hexagonal AgLiNaSb (space group P6_3mc); vdW-DF-cx; E_form: -0.32 eV/atom
monoclinic LaSSe (space group Cm); DFT (LDA) (remark: doubtful: it includes the strain energy of another functional's geometry); E_form: -1.78 eV/atom
orthorhombic NTi3 (space group Cmmm); WC (remark: doubtful: it includes the strain energy of another functional's geometry); E_form: -1.08 eV/atom
orthorhombic AlGaO3 (space group Pmn2_1); BLYP; E_form: -2.40 eV/atom
BeCd3Te2Se2 (space group Cmm2); PBEsol+D3(BJ); E_form: -0.37 eV/atom
monoclinic ordered BaMg0.5Cd0.5ZnSe3 (space group C2/m); DFT-HSE06 (remark: doubtful: it includes the strain energy of another functional's geometry); E_form: -1.36 eV/atom
orthorhombic Ag3Al2GaLi3Sc3 (space group Imm2); DFT-r2SCAN; E_form: -0.38 eV/atom
cubic Co4NiTa (space group F-43m); r2SCAN+rVV10; E_form: -0.05 eV/atom
tetragonal ordered PbS0.4Se0.6 (space group I4/mmm); DFT-PBEsol; E_form: -0.54 eV/atom
tetragonal CuGeTa (space group I4/mmm); DFT-r2SCAN; E_form: -0.20 eV/atom
tetragonal CuNi2Ti (space group P4/mmm); MACE-MPA-0 (machine-learned potential); E_form: -0.28 eV/atom
monoclinic ordered Sc2S0.5Se0.5Te2 (space group Pm); rev-vdW-DF2 (remark: doubtful: it includes the strain energy of another functional's geometry); E_form: -1.39 eV/atom